According to PBEsol+DMFT, MnCo₃B₂ [Fmm2] has a highest long-lived on-site d-electron moment in the paramagnetic (PM) phase of 1.962 Bohr magnetons and a largest instantaneous d-shell magnetic moment of 2.620 Bohr magnetons.
At the PBEsol level, anti-CdI2-type Ti2O [P-3m1] shows a N(E) within ~0.4 eV of EF of 0.429 states/eV per atom.
According to PBEsol, In6AlP6As [P1] has a calculated largest spacing between adjacent energy levels near the Fermi level of 0.676 eV and a calculated E_LUMO − E_HOMO of 0.676 eV.
According to r2SCAN, the (100) surface of Pd7Au5 [C2/m] (12.8 Å film) has a work function φ of 5.2 eV.
At the PBEsol level, P substituting for O in cubic BaZrO3 [Pm-3m] (1 in 24) shows a net magnetic moment of the simulation cell (spin only) of 1 Bohr magnetons and a largest local magnetic moment (spin contribution) of 0.427 Bohr magnetons.
At the r2SCAN level, Ag incorporated on the Na sublattice in KNaOsCl₆ [P312] (on 1 of 6 sublattice sites) (remark: doubtful: the cells may differ in a second way, such as a distortion that only some of them made, so their differences needn't come from the stated change) shows a calculated largest spacing between adjacent energy levels near the Fermi level of 0.318 eV and a calculated E_LUMO − E_HOMO of 0.318 eV.
According to r2SCAN, a neutral Co vacancy in CoNi₃Cu₄ [P4mm] (pure-element reservoirs, 32-atom supercell) has a ΔEf of 1.4 eV.
According to HSE06, FrLiZnSe₂ [I-4m2] has a harmonic average of the effective mass of holes over crystal directions of 0.517 m_0.